Q: What does HSE give for RbKC2O2 (Cmcm) (-1.5% uniaxial strain along [010])?
A: The electron effective mass m* is 0.62 m0.

Q: What does r²SCAN give for CsBiSSe (R3m)?
A: The electron effective mass m* is 0.23 m0.

Q: What does TASK give for MgMnSe2 (P-4m2) (+1% biaxial strain in the (001) plane)?
A: The electron effective mass m* is 1.49 m0.

Task: estimate the vdW-DF-cx result for the lead hafnium nitride PbHfN2 (P4/nmm) (on the lattice of BaHfN2).
Answer: electron effective mass m* 0.26 m0